Calculated properties

LAK on r2SCAN geometries predicts that an H atom (of a hydroxyl; nearest O at 0.972 and 1.99 Å; its O has Zn at 2.02 Å (which has 4 O), Zn at 2.27 Å (5 O), In at 2.30 Å (6 O)) at interstitial H (charge -1; as a hydroxyl; nearest metals Zn at 2.5 Å, In at 2.5 Å, Zn at 2.6 Å, Zn at 2.6 Å and In at 2.7 Å) in a-In–Ga–Zn–O with cation ratio In:Ga:Zn = 1:1:4 (remark: such values missed their lab check, which had only other elements; a learned potential made the glass; it may ionize in a larger cell; metals trap two of the electrons, and in HSE06 such forms are almost never as stable as charge +1; includes a lasting rearrangement of the glass) has a NQCC C_Q for ²H of 0.272 MHz and a quadrupolar asymmetry parameter ηQ of 0.02.

DFT-r2SCAN gives an O atom (bonded to 1 In, 1 Ga and 1 Zn; 3.84 Å from the defect) at interstitial H (charge -1; as H on metal; nearest metals In at 1.8 Å, Zn at 2.0 Å, In at 2.2 Å, In at 2.7 Å and Zn at 2.8 Å) in amorphous-phase InGaZnO4 (remark: not checked against measurements; a learned potential made the glass; usually not the lowest form at this charge; without the cell's charged background, about 0.2 eV higher per unit of positive charge; with the core hole its sign may differ) an O 1s binding energy shift in the initial-state approximation, relative to the O mean in the pristine film of -0.46 eV and a change in the atom's initial-state O 1s binding energy on introducing the defect of 0.03 eV.

optB88-vdW//rev-vdW-DF2 predicts that the reaction CH3N(CH2)CH3* + O* → CH3N(CH2)CH2* + OH* on Mo(110) (remark: not checked against measurements) has a surface reaction energy ΔE, each adsorbate in its own cell of 0.71 eV.

harmonic transition-state theory on rev-vdW-DF2 predicts that Mo(OH)N* + H* → MoN* + H2O* on the Mo/N-terminated β-Mo2N(001) surface (remark: this method missed its lab check on barriers; the program warned about an electronic state; the saddle is only one stage's, and another may be higher; DFT didn't follow the whole path) has a log10 of the forward rate constant in site⁻¹ s⁻¹ at 200 °C and unit coverages of -12.0, a log10 of the forward rate constant in site⁻¹ s⁻¹ at 300 °C and unit coverages of -7.5, a log10 of the forward rate constant in site⁻¹ s⁻¹ at 400 °C and unit coverages of -4.4 and a log10 of the reverse rate constant in s⁻¹ at 300 °C, per site at unit coverages of 7.2.

r2SCAN-D4//PBE0-D3(BJ) gives the gas-phase reaction Si(NHEt)(OMe)3 → Si(OMe)3 + NHEt (remark: not checked against measurements) a bond dissociation energy at 298 K (as an enthalpy) of 419.4 kJ/mol.

DFT-r2SCAN predicts that Ti on Ga's site in zinc-blende GaAs (F-43m) (charge +1) has a shortest Ti–As distance around Ti (×4) of 2.48 Å and a radial force constant kr between Ti and each of its 4 nearest As neighbours of 7.4 eV/Å².

rev-vdW-DF2 predicts that CH2C(C)CH2 dissociation into CH2CCH2 and atomic C on the Al-terminated (001) surface of θ-CuAl2 (remark: not checked against measurements; the surface itself rearranges) has a surface reaction energy ΔE, each adsorbate in its own cell of 0.61 eV.

transition-state theory on optB88-vdW//r2SCAN+rVV10 (no better than guessing on published processes) gives the initial uptake of tetrakis(dimethylamido)hafnium after the inhibitor pivalic acid (100 Pa; a layer with a one-molecule gap in each cell wherever it stays) on bare copper(111) versus amorphous SiO2, OH coverage 4.1 nm⁻² (precursor pressure of 10 Pa) (remark: r2SCAN+rVV10 missed its lab check on sticking probabilities; first steps on ideal surfaces, not a film's selectivity; one patch of a glass that a learned potential made; the slab has a lower form; this approach missed its lab check on selectivity; uptake on Cu(111) is rough; uptake on SiO2 is rough) a log10 of the relative uptake rate on Cu(111) versus SiO2 at 250 °C of -5.6.